DFT results

Calculations on a PdCu/AlP (110) Schottky contact with r2SCAN meta-GGA yield an interface energy E_int of 0.15 J m⁻².

With r²SCAN with HSE06 band edges, we obtain for a TiSi/GaN (0001̄) Schottky contact (remark: this method failed its lab check) a barrier height Φ_Bn of 0.24 eV and a barrier height Φ_Bp of 2.91 eV.

With r2SCAN meta-GGA, we obtain for Ti₃Tc/amorphous ZrO₂ (remark: a learned potential made the glass) a work function Φ of the detached electrode of 3.643 eV and an unrelaxed W_ad of 4.208 J m⁻².

With r²SCAN+rVV10 with HSE06 band edges, we obtain for Au (111) deposited on diamond-structured C (111) a barrier height Φ_Bn of 3.70 eV.

With r²SCAN+rVV10, we obtain for c-BN (110) with an InGaP₂ (100) [zincblende (110)] overlayer a work of separation (WoS) of 0.46 J m⁻², a minimum distance across the interface d_min of 1.87 Å and an interface dipole potential of -0.23 eV.

With r²SCAN+rVV10, we obtain for Fm-3m Li2S(110) on I4mm BaSrTi2O6(100) [perovskite (110)] a work of separation (WoS) of 1.21 J m⁻², a minimum distance across the interface d_min of 1.98 Å and an interface dipole potential of 0.95 eV.

With r²SCAN+rVV10, we obtain for YGe (001) with a TiAl₃ (001) overlayer a work of separation (WoS) of 2.26 J m⁻², a minimum distance across the interface d_min of 2.59 Å and a contact potential of 1.13 eV.

Calculations on CdSe0.0625Te0.9375/Cd0.6875Mg0.3125S0.1875Te0.8125 on CdTe(110) with HSE06+SOC yield a conduction band offset (second layer relative to the first layer) of 0.035 eV, a valence band offset (first layer relative to the second layer) of 0.214 eV, a calculated bandgap of the first layer of 1.187 eV and a calculated bandgap of the second layer of 1.436 eV.